First-principles data

With rMS-RPBEl, we obtain for TaW3 [P2/m] a heat of formation of -0.08 eV/atom.
With r²SCAN+rVV10, we obtain for Ti4Mn [I4/m] a density of electronic states g(E) within roughly 0.2 eV on either side of the Fermi level of 1.104 states/eV per atom.
Calculations on Ca2SrO3 [P-3m1] with LDA yield an average electron effective mass of 0.52 m₀.
Calculations on LaAuIn2Si [Imm2] with r2SCAN yield a heat of formation of -0.47 eV/atom.